- Al3Pd4La (space group C2/m, No. 12), +2% biaxial strain in the (0001) plane, other dimensions held: TM DOS near E_F (about ±0.2 eV) 0.532 states/eV per atom
- CuBa2O3 (space group Immm, No. 71), +3.6% biaxial strain in the (001) plane: GAM DOS near E_F (about ±0.2 eV) 0.148 states/eV per atom, E_strained − E_unstrained 14.31 meV per atom, ⟨σ_∥⟩ (tension positive) 3.442 GPa
- Pt2CoTi3Si3 (space group P3m1, No. 156), -2% biaxial strain in the (0001) plane: r²SCAN DOS near E_F (about ±0.2 eV) 0.479 states/eV per atom, E_strained − E_unstrained 9.043 meV per atom, ⟨σ_∥⟩ (tension positive) -4.424 GPa
- PbCu2Zr (space group P63/mmc, No. 194), on the lattice of ZrCu2Sn: PBEsol DOS near E_F (about ±0.2 eV) 0.283 states/eV per atom
- ZnIn2Te2 (space group P21/m, No. 11): HSE06 DOS near E_F (about ±0.2 eV) 0.243 states/eV per atom
- Ag8TaZr (space group Cmmm, No. 65): LDA DOS near E_F (about ±0.2 eV) 0.580 states/eV per atom
- PdCo3Mn (space group Imm2, No. 44), -3.6% biaxial strain in the (010) plane: r²SCAN DOS near E_F (about ±0.2 eV) 0.780 states/eV per atom, DOS spin polarization near E_F -55.92 %, largest atomic spin magnetic moment 3.228 μB
- PtBa2 (space group R-3m, No. 166): HSE06 DOS near E_F (about ±0.2 eV) 0.389 states/eV per atom, mean Fermi speed 4.956 10⁵ m/s